Computed values

Compound & System & Method & Density of states within about 0.2 eV of the Fermi level [states/eV per atom] & Mean Fermi velocity [10⁵ m/s] & Drude plasma energy (mean over directions) [eV] & Drude plasma energy (in the basal plane) [eV] & Drude plasma energy (along c) [eV] & Resistivity times mean free path, ρλ (mean over directions) [10⁻¹⁶ Ω m²] \\
\hline
hexagonal close-packed Zr & (0001) plane strained biaxially by -1% & r2SCAN & 0.848 & 3.386 & 3.989 & 3.816 & 4.314 & 14.66 \\